Computed values

Formula  System  Method  Remark  log10 of the backward rate constant in site⁻¹ s⁻¹ at 300 °C and unit coverages
MoO₂* → MoO* + O* on Mo(110) precovered with 7.1 C/nm²  simulation cell of 1.12 nm² in the surface plane  harmonic transition-state theory on rev-vdW-DF2  this method missed its lab check on clean surfaces' barriers; the surface itself rearranges; the layer rearranges into a higher form than its reference, and a lower one may exist; the layer rearranges into a lower form than its reference; the layer has a lower arrangement that the search missed; the search may have missed a lower arrangement of the layer; may include a further rebuilding of the surface  -6.2
reaction Ru(cymene)(chd)* + O* → Ru(cyclo[CH2CHCHCHCHCH])(cymene)* + OH* on Ru(0001)  chd: 1,3-cyclohexadiene, cymene: p-cymene  harmonic transition-state theory on RPBE//rev-vdW-DF2  an adsorbate's ring lies on the surface, and has nearly left its metal  -2.3